First-principles data

Formula & Space group & System & Functional & Remark & Result \\
\hline
Y$_5$SiSe$_5$(010) surface & C2/m & t$_{film}$ = 8.5 Å & PBEsol & - & surface energy 0.62 J/m² \\
Rh$_2$CuAl(110) surface & Fm$\bar{3}$m & t$_{film}$ = 6.3 Å & rev-vdW-DF2 & - & density of states within about 0.2 eV of the Fermi level 0.946 states/eV per atom \\
Mg$_3$Ag$_2$Ga$_9$(010) surface & C2/m & t$_{film}$ = 9.6 Å & PBEsol & - & work function 4.38 eV \\
YInGeS$_4$ & P2$_1$ & neutral In monovacancy, 28 atoms/cell & r2SCAN & - & calculated widest gap near the Fermi level 1.527 eV; calculated gap between filled and empty levels 0.000 eV \\
SnGe$_2$(001) surface & I4$_1$/amd & 9.0 Å slab, dangling bonds saturated with H & r2SCAN+D3(BJ)+SOC & doubtful: it includes the strain energy of another functional's geometry & surface energy relative to the bulk and H2 molecules 0.571 J/m² \\
Sc$_3$RhCu$_2$ & - & (10-10) film, ≈8-Å-thick layer, film plane {211} in the underlying cubic frame & HSE06 & - & work function 3.41 eV \\
Ba$_2$CuO$_2$F$_2$ & I4/mmm & neutral O monovacancy, 35 atoms/cell & HSE06 & - & density of states within about 0.4 eV of the Fermi level 0.069 states/eV per atom \\
NiGaF$_6$(10$\bar{1}$0) surface & R$\bar{3}$ & t$_{film}$ = 7.1 Å & r2SCAN & doubtful & surface energy 0.66 J/m² \\